PBE predicts that face-centered cubic Pt (remark: doubtful) has a density of states within about 0.4 eV of the Fermi energy of 1.477 states/eV per atom.
PBEsol predicts that the W_Zr defect in HfZrTi2N4 (space group Pmmm) (1 out of 4) has a density of states within about 0.4 eV of the Fermi energy of 0.388 states/eV per atom.
PBE+D3(BJ) gives the Bi_Te defect (6-fold site) in Bi2Te3-type In2Te3 (space group R-3m) (x_Bi = 16.7%) a density of states within about 0.4 eV of the Fermi energy of 0.421 states/eV per atom.
PBEsol gives PdNi3Si4 (space group Pm) a density of states within about 0.4 eV of the Fermi energy of 0.287 states/eV per atom.